pristine W(110), C atom (bonded to O and Ru, and to 3 W of the surface; one of 3 alike) of intact adsorbed tricarbonyl(2,3-dimethylbutadiene)ruthenium, adsorbed at a surface density of 0.88 × 10¹⁴ per cm²
functional: r²SCAN ΔSCF on r²SCAN+rVV10 geometries
remark: not checked against measurements; at best metastable, as a reacted form is lower
C 1s CLS with the bare-surface work function added, vs. gaseous Ru(dmbd)(CO)₃ (C site bonded to O and Ru): -3.36 eV
initial-state part of the C 1s shift (relative to C bonded to O and Ru in gaseous Ru(dmbd)(CO)3, after adding the adsorbate-free surface's work function): 0.10 eV
final-state (screening) part of the C 1s shift (relative to C bonded to O and Ru in gaseous Ru(dmbd)(CO)3, after adding the adsorbate-free surface's work function): -3.46 eV

[Ni(C₃H₁₀N₂)(H₂O)₄]²⁺(aq), octahedral, triplet, ligand bound by 2 amine N; ligand, in any protonation state: 1,3-diaminopropane
functional: ωB97M-V/SMD//B3LYP-D4 with no outer waters
HOMO level: -9.473 eV
LUMO level (possibly a diffuse orbital): 0.494 eV
solvation free energy (continuum model): -838.3 kJ mol⁻¹
electric dipole moment with respect to the center of mass: 4.74 D

rutile TiO2 with 2 Nd for Ti and 1 O vacancy in 16 formula units, lowest arrangement found, stress-free, space group P1
functional: r²SCAN+rVV10
remark: not checked against measurements; the rutile cell is partly reconstructed; the rutile cell can't hold a distortion that may lower it
average bond length at the Ti sites: 1.923 Å
smallest nearest-neighbor distance around Ti: 1.775 Å
effective number of nearest neighbors around Ti: 5.2
maximum Ti displacement from the ideal position: 0.55 Å
average bond length at the Nd sites: 2.352 Å
smallest nearest-neighbor distance around Nd: 2.236 Å

diamond cubic Si, nearest-neighbor Siᵢ–Sn_Si pair, total magnetization (μB): 1 for q = +1, 0 for q = 0, metastable minimum for q = +1
functional: r²SCAN
remark: one charge is never the lowest (negative U); it has rearranged away from the named sites; the pair isn't bound at some charges; such values missed their lab check
lattice relaxation energy in charge state +1, starting from the relaxed structure of charge state 0: 0.61 eV
lattice relaxation energy in charge state 0, starting from the relaxed structure of charge state +1: 0.05 eV

orthorhombic Pca21 ZrO₂ in which Ge occupies 12.5% of the cation sites as a cluster of neighbouring dopants, no applied stress, Zr₂₈Ge₄O₆₄ supercell, polarization reversed uniformly by way of the tetragonal phase
functional: LDA
remark: not checked against measurements
energy barrier to polarisation reversal, ΔEb: 25.1 meV per formula unit
energy difference between the reversed and initial states at fixed dopant positions: -0.1 meV per formula unit
half the switched polarization along c: 40.6 μC cm⁻²

dissociation of adsorbed MoO(OH)Cl₂ into MoO₂Cl₂* and H* on Si-terminated Mo₅Si₃(110)
functional: harmonic transition-state theory on RPBE//rev-vdW-DF2
remark: a bond is so stretched that an adsorbate may be little more than its pieces; a lower path, on which other bonds change too, may exist; the barrier may be far too high, as the path may not begin at the reactant's lowest pose
log10 of the forward rate constant in s⁻¹ at 200 °C: -2.7
log10 of the forward rate constant in s⁻¹ at 300 °C: 0.1
log10 of the forward rate constant in s⁻¹ at 400 °C: 2.0

rhombohedral Sb₂Te₃ (R-3m, No. 166), point defect Ru_Sb
functional: HSE
remark: this method missed its lab check
maximum stable charge state, q_max: 0.00 e
lowest charge state that is stable: -1 e

(In, Ta) co-doped TiO₂ in the α-PbO₂ structure (4 In and 4 Ta on Ti sites per 8 f.u.), most stable ordering identified (P2/c), optimized at zero stress
functional: r²SCAN+rVV10
remark: not checked against measurements; the α-PbO2-type cell's phonons weren't tested
shortest unit-cell edge: 4.831 Å
second-largest lattice parameter: 5.158 Å
largest unit cell length: 5.783 Å
cell volume divided by the number of formula units: 36.02 Å3
Δr_max from ideal atomic positions: 0.17 Å

perovskite-type CaTiO₃, (110) film at +2% biaxial strain, space group Pna21, pseudocubic axes a ≤ b, single domain at 0 K and fixed strain
functional: r²SCAN+rVV10 with PBEsol's Born charges and ε∞
remark: this method missed its lab check; the cell is polar, so this may be a frozen ferroelectric's response; r2SCAN+rVV10 overestimates undoped CaTiO3's permittivity
out-of-plane εr between E = −1 and +1 MV/cm: 177
induced out-of-plane polarisation at a field of 1 MV/cm: 15.55 μC cm⁻²
out-of-plane Wst at 1 MV/cm: 6.87 J/cm³

bare Ir(111) surface, inhibitor layer of aniline (bound by aniline → aniline*), 1.59 nm² surface unit cell
functional: RPBE//r²SCAN+rVV10
remark: r2SCAN+rVV10 missed its lab check on layers' densities and losses; one more molecule would fit
coverage-dependent reaction energy per added molecule (0.6 to 1.3 molecules per nm²): 0.24 eV
coverage-dependent reaction energy per added molecule (1.3 to 1.9 molecules per nm²): 1.09 eV

a shorted capacitor of polar (Pca21) ZrO2 (001) between Cu(111) electrodes, 8 cation planes thick, fcc Cu strained to fit the film, abrupt single-domain model, polarization counted from cubic fluorite
functional: r²SCAN+rVV10
remark: not checked against measurements
polarization along the film normal for the mid-film structure at zero electric field, with respect to cubic fluorite: 61.7 μC cm⁻²
D (mid-film): 62.6 μC cm⁻²
εzz at the film center (relative to bulk at the same in-plane lattice): -0.4 %
mean cation–anion relative polar displacement along the plane normal in the bulk: 0.29 Å

reaction TiOBr₂(g) → TiBr₂(g) + O(g)
functional: ωB97M-V//ωB97X-D3(BJ)
remark: not checked against measurements; unsure, as CCSD(T) disagrees
bond dissociation energy at 0 K: 6.22 eV

gas-phase dissociative electron attachment e⁻ + ZrCl2(OEt) → ZrCl(OEt) + Cl⁻
functional: r²SCAN-D4//ωB97X-D3(BJ)
remark: not checked against measurements; a ground state's spin is unsure
Eth (thermochemical, 0 K): 1.82 eV

surface obtained by adsorbing 7.2 HCl per nm² on bare a-Al₂O₃, removal of one surface atom as AlCl3(g), surface unit cell of 1.11 nm²
functional: rev-vdW-DF2//r²SCAN+rVV10
remark: not checked against measurements; a rebuilt layer, which a real surface needn't reach; an upper bound; one patch of a glass that a learned potential made
E_removal (easiest site found, any ligands from the surface): 1.97 eV

amorphous In-Ga-Zn oxide (In:Ga:Zn = 3:1:1), O atom (bonded to 2 In, 1 Ga and 1 Zn at 1.98 to 2.31 Å), defect-free, quenched sample 2
functional: HSE06 on r²SCAN geometries
remark: such values missed their lab check; a learned potential made the glass
C_Q (e²qQ/h) of ¹⁷O: 3.95 MHz

e + GaH₂ → H + GaH+ + 2e (dissociative ionization, gas phase)
functional: B2GP-PLYP-D3(BJ)//ωB97X-D3(BJ)
remark: not checked against measurements
Eth (thermochemical, 0 K): 9.99 eV